DFT results

Crystal & Case & Theory & Remark & Result \\
\hline
clean Cu(110) surface after uptake of 8.4 N atoms/nm² & reaction 1/2 N2(g) → N(surface), 0.72 nm² cell & RPBE//r²SCAN+rVV10 & r2SCAN+rVV10 missed its lab check; a rebuilt layer, which a real surface needn't reach & coverage-averaged reaction energy, 0 → this coverage 1.08 eV; average ΔE of reaction over the coverage range from 5.6 per nm² to the present coverage 1.24 eV \\
initially bare rutile-phase TiO2(110) with O replaced by F (2 F per O) at an areal density of 1.7 O nm⁻² & reaction O(surface) + F2(g) → 2 F(surface) + 1/2 O2(g), 1.15 nm² cell & RPBE//r²SCAN+rVV10 & not checked against measurements; a rebuilt layer, which a real surface needn't reach; sensitive to the slab's thickness & coverage-averaged reaction energy, 0 → this coverage -4.48 eV \\
initially bare InP(110), after adsorbing 2.0 HCl per nm² & reaction HCl(g) → HCl(surface, split or whole), 1.47 nm² cell & r²SCAN+rVV10 & this method missed its lab check on metals & coverage-averaged reaction energy, 0 → this coverage -1.66 eV; average ΔE of reaction over the coverage range from 0.7 per nm² to the present coverage -1.72 eV \\
initially bare bixbyite In2O3(111), after adsorbing 1.7 HF per nm² & reaction HF(g) → HF(surface, split or whole), 1.78 nm² cell & r²SCAN+rVV10 & not checked against measurements & coverage-averaged reaction energy, 0 → this coverage -2.05 eV; average ΔE of reaction over the coverage range from 0.6 per nm² to the present coverage -1.99 eV \\
(-111) surface of hydroxylated monoclinic ZrO2, 4.5 bridging OH groups per nm², following adsorption of 3.0 HF per nm² & reaction HF(g) → HF(surface, split or whole), 1.33 nm² cell & HSE06//r²SCAN+rVV10 & not checked against measurements; a rebuilt layer, which a real surface needn't reach & coverage-averaged reaction energy, 0 → this coverage -1.62 eV; average ΔE of reaction over the coverage range from 1.5 per nm² to the present coverage -1.59 eV \\
clean Al(110) surface after uptake of 4.4 F atoms/nm² & reaction 1/2 F2(g) → F(surface), 0.90 nm² cell & rev-vdW-DF2//r²SCAN+rVV10 & r2SCAN+rVV10 missed its lab check; a rebuilt layer, which a real surface needn't reach & coverage-averaged reaction energy, 0 → this coverage -4.51 eV; average ΔE of reaction over the coverage range from 2.2 per nm² to the present coverage -4.70 eV \\
a-HfO2 (initially 6.7 OH/nm²) with 0.8 OH/nm² replaced by Cl & reaction OH(surface) + 1/2 Cl2(g) → Cl(surface) + 1/2 O2(g) + 1/2 H2(g), 1.20 nm² cell & rev-vdW-DF2//r²SCAN+rVV10 & not checked against measurements; one patch of a glass that a learned potential made & coverage-averaged reaction energy, 0 → this coverage 0.92 eV \\
clean RuAl(110) surface after uptake of 16.0 Br atoms/nm² & reaction 1/2 Br2(g) → Br(surface), 1.00 nm² cell & RPBE//r²SCAN+rVV10 & r2SCAN+rVV10 missed its lab check; a rebuilt layer, which a real surface needn't reach; r2SCAN+rVV10's magnetism here may be an artefact & coverage-averaged reaction energy, 0 → this coverage -0.85 eV; average ΔE of reaction over the coverage range from 12.0 per nm² to the present coverage -0.03 eV \\